DFT results

Mn₄Co₈Sb₃As (space group #221)
functional: r2SCAN meta-GGA
largest atomic moment: 3.67 μB
magnetisation: 1.35 T
size of the spin polarisation at Fermi level: 100 %
lead of parallel spins over the best other order: 108 meV per magnetic atom

ZnCrF₇ (space group #74)
functional: r2SCAN+U
remark: the magnetic order is undecided
largest atomic moment: 0.87 μB
magnetisation: 0.00 T
lead of parallel spins over the best other order: 0.0 meV per magnetic atom

Ra₂CrWO₆ (space group #139)
functional: r2SCAN+U+rVV10
largest atomic moment: 2.42 μB
magnetisation: 0.00 T
lead of parallel spins over the best other order: -78 meV per magnetic atom

Sr₂CoRuO₆ (space group #1)
functional: r2SCAN meta-GGA
largest atomic moment: 2.71 μB
magnetisation: 0.00 T

PdBr₂ (space group #166)
functional: r2SCAN+rVV10
largest atomic moment: 1.12 μB
magnetisation: 0.00 T
lead of parallel spins over the best other order: -28 meV per magnetic atom

VPSe3 (space group P312)
functional: r2SCAN+rVV10
largest atomic moment: 2.27 μB
magnetisation: 0.00 T
lead of parallel spins over the best other order: -169 meV per magnetic atom

Gd2ZnSi3 (space group P63/mmc)
functional: r2SCAN meta-GGA
largest atomic moment: 7.10 μB
magnetisation: 0.00 T
size of the spin polarisation at Fermi level: 0.0 %
lead of parallel spins over the best other order: -25 meV per magnetic atom

EuZr₂NbN₄ (space group #166)
functional: r2SCAN meta-GGA
largest atomic moment: 6.54 μB
magnetisation: 0.00 T
size of the spin polarisation at Fermi level: 0.0 %
lead of parallel spins over the best other order: -4 meV per magnetic atom

VO (space group #38)
functional: r2SCAN meta-GGA
largest atomic moment: 2.01 μB
magnetisation: 0.00 T
lead of parallel spins over the best other order: -478 meV per magnetic atom

VFeNi₂ (space group #47)
functional: r2SCAN meta-GGA
largest atomic moment: 2.78 μB
magnetisation: 0.70 T
size of the spin polarisation at Fermi level: 7 %
lead of parallel spins over the best other order: 13 meV per magnetic atom

Ba₂CrOsO₆ (space group #225)
functional: r2SCAN+U
largest atomic moment: 2.34 μB
magnetisation: 0.00 T
lead of parallel spins over the best other order: -246 meV per magnetic atom

CrIrPt2 (space group P4/mmm)
functional: r2SCAN meta-GGA
largest atomic moment: 2.86 μB
magnetisation: 0.51 T
size of the spin polarisation at Fermi level: 54 %
lead of parallel spins over the best other order: 67 meV per magnetic atom

NiFeF₅ (space group #2)
functional: r2SCAN meta-GGA
largest atomic moment: 3.91 μB
magnetisation: 0.44 T
lead of parallel spins over the best other order: -82 meV per magnetic atom

Sc₂Hf₂Ru₇As₆ (space group #69)
functional: r2SCAN meta-GGA
largest atomic moment: 0.21 μB
magnetisation: 0.07 T
size of the spin polarisation at Fermi level: 19 %
lead of parallel spins over the best other order: 4.5 meV per magnetic atom

LiFeS₂ (space group #33)
functional: r2SCAN meta-GGA
largest atomic moment: 3.45 μB
magnetisation: 0.00 T
lead of parallel spins over the best other order: -479 meV per magnetic atom

CsCrF₆ (space group #160)
functional: r2SCAN+U
remark: the magnetic order is undecided
largest atomic moment: 0.86 μB
magnetisation: 0.06 T
lead of parallel spins over the best other order: 0.0 meV per magnetic atom

NaCO3 (space group P21/c)
functional: r2SCAN meta-GGA
remark: the magnetic order is undecided
largest atomic moment: 0.30 μB
magnetisation: 0.19 T
lead of parallel spins over the best other order: 0.0 meV per magnetic atom

CrV₃O₈ (space group #12)
functional: r2SCAN+U
largest atomic moment: 2.35 μB
magnetisation: 0.50 T
size of the spin polarisation at Fermi level: 100 %
lead of parallel spins over the best other order: 19 meV per magnetic atom

Ni₇In₂Si₈O₂₆ (space group #1)
functional: r2SCAN+U
remark: the magnetic order is undecided
largest atomic moment: 1.72 μB
magnetisation: 0.05 T

NaCaMnO₄ (space group #43)
functional: r2SCAN meta-GGA
remark: the magnetic order is undecided
largest atomic moment: 1.47 μB
magnetisation: 0.24 T
lead of parallel spins over the best other order: 0.0 meV per magnetic atom

ScZr₈Cd (space group #11)
functional: r2SCAN meta-GGA
largest atomic moment: 0.26 μB
magnetisation: 0.05 T
size of the spin polarisation at Fermi level: 21 %
lead of parallel spins over the best other order: 1 meV per magnetic atom

Li3Ni2RhO6 (space group C2/m)
functional: r2SCAN meta-GGA
remark: the magnetic order is undecided
largest atomic moment: 1.07 μB
magnetisation: 0.22 T
size of the spin polarisation at Fermi level: 100 %
lead of parallel spins over the best other order: 2 meV per magnetic atom

Rb₂Mn₃S₄ (space group #72)
functional: DFT (PBE)
largest atomic moment: 3.77 μB
magnetisation: 0.00 T
lead of parallel spins over the best other order: -494 meV per magnetic atom

Eu₂PBr₂ (space group #164)
functional: r2SCAN+rVV10
remark: the magnetic order is undecided
largest atomic moment: 6.56 μB
magnetisation: 1.00 T
size of the spin polarisation at Fermi level: 100 %
lead of parallel spins over the best other order: 0.0 meV per magnetic atom